{"formula": "polar o-phase (Pca21) HfO₂ (101) film with 8 layers of metal ions and vacuum on both sides", "case": "c as the polar axis, 3 surface oxygen exchanged one-for-one for NH on each side per 36 Å² cell", "xc": "r²SCAN+rVV10", "remark": "not checked against measurements; it may have no barrier to the lower form; sensitive to the arrangement of H; only metastable; the k-mesh can miss a band edge", "EA (bulk band edge, positive polar face) [eV]": 0.06, "bulk-based EA of the negatively polarized surface [eV]": 1.91}
{"formula": "a free-standing (111) film of 2 cation layers cut from polar orthorhombic (Pca21) Hf0.5Zr0.5O2", "case": "polar axis c, Hf and Zr in alternate planes, with 4 H2O taken up on each face per 45 Å² cell", "xc": "one-shot HSE06 on r²SCAN+rVV10 orbitals and geometries", "remark": "not checked against measurements; some molecules are loosely bound and turn easily; sensitive to the arrangement of H; the k-mesh can miss a band edge", "EA (bulk band edge, positive polar face) [eV]": 0.69, "bulk-based EA of the negatively polarized surface [eV]": 1.00}
{"formula": "polar o-phase (Pca21) ZrO₂ (011) film with 12 layers of metal ions and vacuum on both sides", "case": "polar axis along c, 1×2 supercell, 1 O²⁻ transferred from the negative to the positive surface per 76 Å²", "xc": "one-shot HSE06 on r²SCAN+rVV10 orbitals and geometries", "remark": "not checked against measurements; the k-mesh can miss a band edge", "EA (bulk band edge, positive polar face) [eV]": 1.40, "bulk-based EA of the negatively polarized surface [eV]": 1.49}